Simulation summary

crystal; symmetry; system; functional; remark; result
otherwise clean Si(001)-2×1 under +1.5% in-plane strain; -; "reaction SiH2Cl* → SiHCl* + H* (decomposition of an adsorbed fragment; the group's H moves to a surface Si atom that is two bonds from its site) at the two atoms of one dimer (Si-SiH2Cl and Si-Cl), surface cell area 2.44 nm²"; HSE06-D3(BJ)//r2SCAN+rVV10; "r2SCAN+rVV10 missed its lab check on barriers; a bare dimer is flat rather than buckled in some state; a spin crossing wasn't calculated; on this stretched face a flat dimer may be lower; the reference surface relaxed to a lower form"; activation energy 1.07 eV
monoclinic InGaZnO4; P2/m, #10; Ga vacancy defect adjacent to W substituting for In (VGa–WIn), Ga and Zn ordered in rows, charge -1, spin 1/2, on the In site with 6 O at a mean 2.19 Å, about C1 symmetry, nucleus: O with 1 W at 2.00 Å, 1 Ga at 2.09 Å and 2 In at 2.27 to 2.31 Å, 2.0 Å from the atom with the most spin; DD-PBE0 on HSE06 geometries; sensitive to the k-mesh; "¹⁷O Fermi contact term -0.11 MHz; anisotropic part b of the ¹⁷O hyperfine interaction (A∥ = a_iso + 2b) -5.82 MHz; ∫(ρ↑ − ρ↓) dV over the atom's Voronoi cell 0.045 electrons"
amorphous oxide of In and Ga in the atomic ratio 1:2; -; "O atom (bonded to 1 In and 3 Ga; 3.92 Å from the defect) at an O vacancy (charge +2; the missing O was bonded to 1 In and 2 Ga; nearest metals Ga at 1.7 Å, Ga at 2.0 Å, In at 2.5 Å, Ga at 3.0 Å and Ga at 3.0 Å)"; LAK on r2SCAN geometries; "such values missed their lab check; a learned potential made the glass"; nuclear quadrupole coupling constant C_Q of ¹⁷O -1.73 MHz
first activated complex formed as HF splits the germanium–oxygen bond of Ge(OH)3-OGe(OH)3 (a cluster mimicking GeO2) in aqueous solution; -; "6 further explicit waters, etchant at 1 mol/L, associative path; at this point: Ge-F forms"; ωB97M-V/SMD//B3LYP-D4; -; "Wiberg bond index (WBI) for the Ge-O bond to the departing group 0.74; central Ge atomic charge (IAO) 1.76 e; IAO charge on the leaving O -0.94 e; Wiberg bond index of the forming Ge–F bond 0.12"
α-cristobalite SiO2(101) surface with 4.9 single silanol groups per nm²; -; "surface O atom (bonded to Si, and to Zn of the adsorbate; 0.4 Å below the adsorbate-free surface's top heavy atom) beside the adsorbed product of the step O-ZnCl* + Sb(SiMe3)3 → O-Zn(Sb(SiMe3)2)* + SiMe3Cl (earlier: ZnCl2 binds at O-H and loses Cl as HCl), surface coverage 0.61 nm⁻²"; r2SCAN+rVV10; the product may have lower forms; "O–Si bond length 1.59 Å; d(O–Zn_ads) 1.82 Å"
MnCl2(10-14); -; reaction Mn(THF)* + 2 Cl* → Mn vacancy + MnCl2(THF)(g) at a top Mn atom (originally bonded to 5 Cl), 1.58 nm² cell; HSE06-D3(BJ)//r2SCAN+rVV10; not checked against measurements; desorption energy of the etching product 3.01 eV
bare (0001)-oriented α-Al2O3 substrate; -; ordered monolayer of the carboxylic acid C19H38O2 (R-COOH → RCOO* + H*, R = octadecyl, H* on a surface anion), surface density 2.56 molecules per nm², 1 in each cell; r2SCAN+rVV10 on rev-vdW-DF2 geometries; "this kind of calculation missed its lab check; such changes were mostly too negative"; ΔΦ (vacuum level shift, no band bending) -0.92 eV
beta-Ga2O3; C2/m; Be on Ga's site next to Ti on Ga's site, in its lowest form at each charge; DD-r2SCAN; "the supercell may bias an open shell's anisotropy; not checked against measurements"; "dΔE_f/dε for (001) in-plane biaxial strain (positive in tension), q = +1, εF = 0 at the VBM 132 meV/%; dE_f/dε (uniaxial stress ∥ [100], tensile ε > 0, q = +1, EF = E_VBM) 37 meV/%"
anosovite-type Ta3N5; -; Pt substituting for Ta (PtTa), site 8f (6 × N, mean bond length 2.09 Å); HSE; a further charge may be stable; highest stable charge q 3 e
wurtzite-type GaN with beryllium substituted on 16.7% and hafnium on 16.7% of the cation sites; -; cell and ions relaxed to zero stress, single Ga32Be8Hf8N48 SQS cell; GGA-PBEsol; not checked against measurements; "basal-plane static dielectric constant at fixed strain 11.51; static k value along c at fixed strain 15.42"
wet-etch reaction in which aqueous OH⁻ breaks the Ge-Ge bond of germanium modeled as a GeH2(GeH3)-GeH3 cluster; -; 6 extra explicit H2O, [etchant] = 1 M, direct route, no adduct; ωB97M-V/SMD//B3LYP-D4; "this method missed its lab check; ωB97M-V's barriers for Ge and SiGe are far above those from measured etch rates"; "Gibbs free energy barrier at 25 °C (largest rise from the reactants or any preceding minimum) 108.7 kJ/mol; log10(k_Eyring/s⁻¹) per bond at 25 °C with 1 mol/L etchant -6.3; log k2 (Eyring, per bond, k2 in M⁻¹ s⁻¹, 25 °C, infinite dilution) -6.3"
MgO; -; Ti substituting for Mg adjacent to B substituting for Mg (TiMg–BMg), charge 0, spin 3/2, about C1 symmetry, nucleus: O with 5 Mg at 1.96 to 2.05 Å, 4.81 Å from the atom with the most spin; HSE; "a state with opposed spins is lower; the ground state is unsure"; "smallest-magnitude principal value of the ¹⁷O hyperfine tensor -13.2 MHz; ¹⁷O A-tensor eigenvalue of intermediate magnitude -13.2 MHz; ¹⁷O A-tensor eigenvalue of largest magnitude -18.2 MHz; core spin-polarisation contribution to A_iso(¹⁷O) 1.03 MHz"